Calculated properties

DFT-PBEsol predicts that a tetragonal Co5Si(101) slab (P4/mmm) (9.9 Å slab) has a D(E) averaged from about 0.2 eV below to about 0.2 eV above EF of 0.963 states/eV per atom, a DOS spin polarization near EF of -54.76 % and a max. atomic spin moment ms of 1.894 Bohr magnetons.

DFT-r2SCAN predicts that a hexagonal Al3Rh(11-20) slab (P6_3/mmc) (6.4 Å slab) has a D(E) averaged from about 0.2 eV below to about 0.2 eV above EF of 0.325 states/eV per atom.

DFT (LDA) predicts that a 2D form of monoclinic MoNbS4 (Cm) (1-layer-thick film) has a D(E) averaged from about 0.2 eV below to about 0.2 eV above EF of 0.561 states/eV per atom.

HISS predicts that a cubic Ag3AuIn8(111) slab (Pm-3m) (11.4 Å slab) (remark: doubtful) has a D(E) averaged from about 0.2 eV below to about 0.2 eV above EF of 0.230 states/eV per atom.

DFT-PBEsol predicts that a tetragonal AgBa4In(101) slab (P4/mmm) (15.9 Å slab) has a D(E) averaged from about 0.2 eV below to about 0.2 eV above EF of 1.118 states/eV per atom.

HSEsol gives a tetragonal Cr4NiV5(110) slab (P4/mmm) (6.1 Å slab) a D(E) averaged from about 0.2 eV below to about 0.2 eV above EF of 0.727 states/eV per atom.

r2SCAN+SOC predicts that the (100) surface of HfMoGe (Pnma) (10.4 Å film) has a D(E) averaged from about 0.2 eV below to about 0.2 eV above EF of 0.555 states/eV per atom.

MS0 gives the (110) surface of Sc4RhGa3 (P4/mmm) (11.6 Å film) (remark: doubtful) a D(E) averaged from about 0.2 eV below to about 0.2 eV above EF of 0.631 states/eV per atom.